[r²SCAN] AlPd6Sn in P4/mmm: Drude plasma frequency = 4.03 eV, root-mean-square Fermi velocity = 3.80 ×10⁵ m/s, figure of merit ρ_0λ = 13.2 ×10⁻¹⁶ Ω m², lowest free-carrier plasma energy = 3.99 eV, largest principal value of ω_p = 4.12 eV, ρλ product along the best axis = 12.2 ×10⁻¹⁶ Ω m²
[r²SCAN] Ca3Mg2 in Fdd2: Drude plasma frequency = 3.86 eV, root-mean-square Fermi velocity = 4.67 ×10⁵ m/s, figure of merit ρ_0λ = 16.4 ×10⁻¹⁶ Ω m², lowest free-carrier plasma energy = 3.66 eV, largest principal value of ω_p = 4.06 eV, ρλ product along the best axis = 15.1 ×10⁻¹⁶ Ω m²
[r²SCAN] AlCo2Ir2ZnZr2 in P-4m2: Drude plasma frequency = 3.76 eV, root-mean-square Fermi velocity = 5.27 ×10⁵ m/s, figure of merit ρ_0λ = 19.3 ×10⁻¹⁶ Ω m², lowest free-carrier plasma energy = 3.73 eV, largest principal value of ω_p = 3.82 eV, ρλ product along the best axis = 19.2 ×10⁻¹⁶ Ω m²
[r²SCAN] Al5HfRh2 in I4/mmm: Drude plasma frequency = 3.59 eV, root-mean-square Fermi velocity = 3.83 ×10⁵ m/s, figure of merit ρ_0λ = 16.7 ×10⁻¹⁶ Ω m², lowest free-carrier plasma energy = 2.64 eV, largest principal value of ω_p = 3.98 eV, ρλ product along the best axis = 14.0 ×10⁻¹⁶ Ω m²
[r²SCAN] CoRu3 in P6_3/mmc: Drude plasma frequency = 4.68 eV, root-mean-square Fermi velocity = 3.32 ×10⁵ m/s, figure of merit ρ_0λ = 8.15 ×10⁻¹⁶ Ω m², lowest free-carrier plasma energy = 4.47 eV, largest principal value of ω_p = 5.07 eV, ρλ product along the best axis = 6.98 ×10⁻¹⁶ Ω m²
[r2SCAN+rVV10] Pd2Sb3Sr2 in Cmcm: Drude plasma frequency = 2.75 eV, root-mean-square Fermi velocity = 4.94 ×10⁵ m/s, figure of merit ρ_0λ = 33.8 ×10⁻¹⁶ Ω m², lowest free-carrier plasma energy = 1.77 eV, largest principal value of ω_p = 3.41 eV, ρλ product along the best axis = 23.0 ×10⁻¹⁶ Ω m²
[r²SCAN] AsNiRh in Pnma: Drude plasma frequency = 2.86 eV, root-mean-square Fermi velocity = 4.00 ×10⁵ m/s, figure of merit ρ_0λ = 25.5 ×10⁻¹⁶ Ω m², lowest free-carrier plasma energy = 2.69 eV, largest principal value of ω_p = 3.07 eV, ρλ product along the best axis = 20.8 ×10⁻¹⁶ Ω m²
[r²SCAN] IrLa2Ni in P2_1/m: Drude plasma frequency = 4.11 eV, root-mean-square Fermi velocity = 5.30 ×10⁵ m/s, figure of merit ρ_0λ = 16.0 ×10⁻¹⁶ Ω m², lowest free-carrier plasma energy = 3.31 eV, largest principal value of ω_p = 4.52 eV, ρλ product along the best axis = 13.6 ×10⁻¹⁶ Ω m²